{"formula": "Ga5BAs6", "sg": "P3m1", "xc": "SCAN", "calculated energy of the lowest unoccupied state relative to the highest occupied state [eV]": 0.058}
{"formula": "ordered Sc0.5In0.5N", "sg": "P4/mmm", "case": "(110) facet, 6.9 Å thick layer", "xc": "PBE", "E_vac − EF [eV]": 3.87}
{"formula": "ordered Ge0.25Si0.75O2", "sg": "P2/m", "case": "neutral vacant O site (site 4 of 4), 48-atom cell, chemical potentials of the pure elements", "xc": "MACE-MPA-0 (machine-learned potential)", "formation energy E_f [eV]": 6.20}
{"formula": "ordered W0.5Mo0.5Si2", "sg": "C2/m", "xc": "optB88-vdW", "remark": "doubtful: it includes the strain energy of another functional's geometry", "E_form [eV per atom]": -0.26}
{"formula": "epsilon-titanium(II) oxide", "case": "(10-10) facet, 15.6 Å thick layer", "xc": "PBE", "DOS near EF (about ±0.2 eV) [states/eV per atom]": 0.414}
{"formula": "ZnGePAs", "sg": "R3m", "xc": "LDA", "DOS near EF (about ±0.2 eV) [states/eV per atom]": 0.087}
{"formula": "ScGaO3", "sg": "C2/m", "case": "(001) facet, 11.7 Å thick layer", "xc": "PBE", "calculated lowest direct band-gap energy E_dir [eV]": 2.456}
{"formula": "ZrPtSi2", "sg": "Pmn2_1", "case": "As incorporated on the Si sublattice (next to 4 Pt, 3 Si and 3 Zr), doped with 12.5% arsenic", "xc": "LDA", "DOS near EF (about ±0.4 eV) [states/eV per atom]": 0.357}